Calculated properties

Within r²SCAN, trigonal Sr3Au6Sn2Si (No. 164) is found to have a Re(ε) at 633 nm of -2.1 and an imaginary part of the dielectric function at 633 nm of 15.
Within r²SCAN, tetragonal CaAgAu2Ga (No. 119) is found to have a Re(ε) at 633 nm of -17 and an imaginary part of the dielectric function at 633 nm of 12.
Within r²SCAN, tetragonal La2Rh4ZnAs3 (No. 115) is found to have a Re(ε) at 633 nm of 2.6 and an imaginary part of the dielectric function at 633 nm of 17.
hexagonal Sr2PtAl3 (No. 194) was studied in r²SCAN, where its Re(ε) at 633 nm equals 3.2 and its imaginary part of the dielectric function at 633 nm equals 18.
orthorhombic Y5Bi4Te (No. 71) was studied in r2SCAN+rVV10, where its Re(ε) at 633 nm equals 12 and its imaginary part of the dielectric function at 633 nm equals 11.
monoclinic Pd5S2 (No. 15) was studied in r²SCAN, where its Re(ε) at 633 nm equals -2.4 and its imaginary part of the dielectric function at 633 nm equals 12.
trigonal V4CAs2N (No. 164) was studied in r²SCAN, where its Re(ε) at 633 nm equals -1.3 and its imaginary part of the dielectric function at 633 nm equals 21.
Within r²SCAN, CaRhAlSi2 (I-4m2) is found to have a Re(ε) at 633 nm of 8.1 and an imaginary part of the dielectric function at 633 nm of 21.
Within r²SCAN, hexagonal Sc2Ir3Al (No. 194) is found to have a Re(ε) at 633 nm of -0.19 and an imaginary part of the dielectric function at 633 nm of 19.
Within r²SCAN, AgZn4Al2 (R-3m) is found to have a Re(ε) at 633 nm of -46 and an imaginary part of the dielectric function at 633 nm of 21.
hexagonal Mg6PdSn2 (No. 189) was studied in r²SCAN, where its Re(ε) at 633 nm equals -7.8 and its imaginary part of the dielectric function at 633 nm equals 38.
monoclinic Mg8IrCu2 (No. 12) was studied in r²SCAN, where its Re(ε) at 633 nm equals -11 and its imaginary part of the dielectric function at 633 nm equals 16.
monoclinic Y2RuGa2 (No. 12) was studied in r²SCAN, where its Re(ε) at 633 nm equals -2.3 and its imaginary part of the dielectric function at 633 nm equals 16.
Within r²SCAN, Ca2CuAu4Al3 (P-4m2) is found to have a Re(ε) at 633 nm of -15 and an imaginary part of the dielectric function at 633 nm of 13.
TaNb5W6 (Immm) was studied in r²SCAN, where its Re(ε) at 633 nm equals -4.6 and its imaginary part of the dielectric function at 633 nm equals 18.
tetragonal MgNi2IrC (No. 123) was studied in r²SCAN, where its Re(ε) at 633 nm equals 1.3 and its imaginary part of the dielectric function at 633 nm equals 18.
Within r²SCAN, rhombohedral Rh2Zn5 (No. 166) is found to have a Re(ε) at 633 nm of -5.8 and an imaginary part of the dielectric function at 633 nm of 15.
cubic YMgPdCu (No. 216) was studied in r²SCAN, where its Re(ε) at 633 nm equals -8.9 and its imaginary part of the dielectric function at 633 nm equals 4.2.
orthorhombic Fe4Ni3Si (No. 71) was studied in r²SCAN, where its Re(ε) at 633 nm equals -4.4 and its imaginary part of the dielectric function at 633 nm equals 23.
orthorhombic Mg5WIr6 (No. 71) was studied in r²SCAN, where its Re(ε) at 633 nm equals 3.1 and its imaginary part of the dielectric function at 633 nm equals 22.
hexagonal Sr2Au3Sn6 (No. 189) was studied in r²SCAN, where its Re(ε) at 633 nm equals -5.4 and its imaginary part of the dielectric function at 633 nm equals 27.
La4Zn2Ga (R-3m) was studied in r²SCAN, where its Re(ε) at 633 nm equals -6.1 and its imaginary part of the dielectric function at 633 nm equals 20.
Within r²SCAN, monoclinic SrPtAl11 (No. 12) is found to have a Re(ε) at 633 nm of -25 and an imaginary part of the dielectric function at 633 nm of 30.
Within r²SCAN, rhombohedral Au4Zn3 (No. 166) is found to have a Re(ε) at 633 nm of -20 and an imaginary part of the dielectric function at 633 nm of 6.6.